fluorinated monoclinic HfO2(-111), with 18.3 F per nm², reaction HfCl* + 3 F* → Hf vacancy + HfF3Cl(g) at a top Hf atom (originally bonded to already come out onto the surface, 6.3 Å from its site, and has 6 F), in a rebuilt form of the surface, 1.31 nm² cell | HSE06-D3(BJ)//r2SCAN+rVV10 (remark: not checked against measurements; the surface has many rebuilt forms, and lower ones may exist; the surface is metastable, as it has a lower form) | energy to desorb the etch product 2.64 eV
α-AlF3(01-12) at its fivefold site, reaction AlCl3* → Al vacancy + AlCl3(g) at a top Al atom (originally bonded to 5 F), 1.92 nm² cell | r2SCAN+rVV10 (remark: not checked against measurements; a state may be metastable) | energy to desorb the etch product 3.10 eV